{"formula": "α-beryllium monoxide", "case": "complex of a fluorine dopant on an oxygen site and an oxygen vacancy defect, charge +1, atom: Be with 2 O at 1.60 Å and 1 F at 2.09 Å, 1.4 Å from the defect", "xc": "r²SCAN ΔSCF", "remark": "such values missed their lab check, which had only other elements; functionals differ on Be's initial-state shifts", "initial-state Be 1s binding-energy shift with respect to the pristine crystal [eV]": 1.26, "final-state relaxation contribution to the Be 1s BE shift from the perfect-lattice value [eV]": -0.71}
{"formula": "InP (indium monophosphide)", "case": "complex of a beryllium dopant on an indium site and a phosphorus vacancy defect, charge 0, atom: Be with 3 P at 2.14 Å, part of the defect", "xc": "r²SCAN ΔSCF", "remark": "such values missed their lab check, which had only other elements; one k-point can split like atoms by about 0.3 eV; functionals differ on Be's initial-state shifts", "initial-state contribution to the Be 1s core-level shift relative to substitutional Be on the In site in charge state -1 [eV]": 0.40, "Be 1s XPS shift due to final-state effects (referenced to beryllium substituting for indium in the -1 charge state) [eV]": 0.18}
{"formula": "4H-carborundum", "case": "complex of a beryllium dopant on a silicon site and an oxygen dopant on a carbon site, 4H polytype, charge 0, on the C site with 4 Si at 1.88 to 1.90 Å and the Si site with 4 C at 1.88 to 1.89 Å, atom: Be with 3 C at 1.79 to 1.80 Å, part of the defect", "xc": "r²SCAN ΔSCF", "remark": "such values missed their lab check, which had only other elements; functionals differ on Be's initial-state shifts", "initial-state contribution to the Be 1s core-level shift relative to substitutional Be on the Si site in charge state -2 [eV]": 1.13, "Be 1s XPS shift due to final-state effects (referenced to beryllium substituting for silicon in the -2 charge state) [eV]": 0.34}